| Formula | Symmetry | System | experimental value | Method | Remark | Result |
|---|---|---|---|---|---|---|
| InGa2Bi3 | No. 156 | neutral missing bismuth atom (next to 4 Ga), 24-atom supercell | - | GGA-PBEsol | - | DOS near E_F (about ±0.4 eV) 0.254 states/eV per atom |
| MnOF | No. 62 | two-dimensional structure, 2 ML | - | rev-vdW-DF2 | - | workfunction 6.72 eV |
| TiSb2 | I4/mcm | (101) surface, 6.5 Å film | - | r²SCAN | - | DOS near E_F (about ±0.2 eV) 0.567 states/eV per atom |
| Fe2Co | Fmmm | - | - | WC | - | DOS near E_F (about ±0.2 eV) 0.713 states/eV per atom; mean Fermi speed 3.745 10⁵ m/s; near-E_F spin polarization -33.09 %; maximum site-projected spin moment 2.537 μ_B |
| chalcopyrite silver gallium selenide | - | antimony on the selenium site, dopant: Sb, 25% | - | PBE+D3(BJ) | doubtful | net spin magnetic moment per cell 0.497 μ_B; maximum site-projected spin moment 0.101 μ_B |
| CaCdI4 | No. 10 | two-dimensional structure, 2 ML | - | PBE+D3 | - | theoretical E_g 2.47 eV |
| ordered W0.5Mo0.5N (100) surface | No. 44 | 4.3 Å slab | - | GGA-PBEsol | - | E_surf 2.34 J m⁻² |
| CoCu (11-20) surface | No. 166 | 6.2 Å slab | - | PBE+rVV10L | - | net magnetic moment μ 0.86 Bohr magnetons per atom |
| Co2GaAl2 | P3m1 | - | - | SevenNet-0 (machine-learned potential) | - | mean atomic volume 13.5 Å³ per atom |
| CoNiB | Ima2 | (010) surface, 9.8 Å film | - | GGA-PBEsol | - | net magnetic moment μ 0.16 Bohr magnetons per atom |
| BaNaP6 | No. 8 | hafnium on the sodium site, sublattice concentration 1/4 | - | r²SCAN | doubtful: it includes the strain energy of another functional's geometry | substitution energy -0.32 eV |
| NiAs-type chromium antimonide | No. 194 | - | - | GGA-PBE | - | net magnetic moment μ 1.40 Bohr magnetons per atom |
| Al6N5P | No. 8 | - | - | r²SCAN | - | unit cell dimension a 11.90 angstrom; b lattice parameter 3.217 angstrom; c 7.632 angstrom |
| Sr2MnO4 (001) surface | No. 139 | 12.5 Å slab | - | GGA-PBE | not the ground state | maximum site-projected spin moment 2.635 μ_B |
| PtNi3Ge2Si2 | No. 38 | zinc on the nickel site (10-fold site), sublattice concentration 1/12 | - | GGA-PBE | - | unit cell dimension a 3.455 angstrom; b lattice parameter 6.429 angstrom; c 9.795 angstrom; average distance from the impurity site to the 10 nearest atoms 2.695 angstrom; ΔV_atom/V_atom 1.717 % |
| cesium calcium chloride (CsCaCl3) | No. 65 | bismuth on the calcium site, ε_biaxial = -1.5%, strain plane (110) in the ordered-cell basis, doping level 1/6 | - | GGA-PBE | - | unit cell dimension a 7.614 angstrom; b lattice parameter 8.065 angstrom; c 5.383 angstrom; average distance from the impurity site to the 6 nearest atoms 2.885 angstrom; ΔV_atom/V_atom 3.120 % |
| SnBiSbTe4 | No. 160 | two-dimensional structure, 1-layer | - | HSE | doubtful | valence band maximum below the vacuum level 5.13 eV |
| W2MoS3Se3 | No. 8 | - | - | GGA-PBE | - | direction-averaged hole mass m_h (harmonic mean) 0.767 m0 |
| YAgSb2 | P4/nmm | (100) surface, 8.6 Å film | - | GGA-PBEsol | - | workfunction 4.24 eV |
| TaRhCo2 | No. 123 | neutral missing cobalt atom, 32-atom cell, μ_i = μ_i(pure element) | - | GGA-PBEsol | - | defect formation enthalpy ΔH_f 2.22 eV |
| GaAl2As3 (010) surface | No. 44 | 6.0 Å slab | - | r²SCAN | - | electron affinity (EA) 4.89 eV |
| boron nitride (BN) | No. 216 | (110)-oriented surface, 3.8 Å slab | - | HSE06@PBE | - | valence band maximum below the vacuum level 7.17 eV |
| cadmium oxide (CdO) | No. 225 | (110)-oriented surface, 8.3 Å slab | CdO (Fm-3m): mean surface energy 0.5 J/m² (rough surface enthalpy from heat of dissolution of powder, heat of solution calorimetry) | revPBE | doubtful: it includes the strain energy of another functional's geometry | E_surf 0.97 J m⁻² |
| Pb3Se2Te | P21/m | (010) surface, 6.6 Å film | - | PET-MAD-S 1.6 (machine-learned potential) | - | E_surf 0.48 J m⁻² |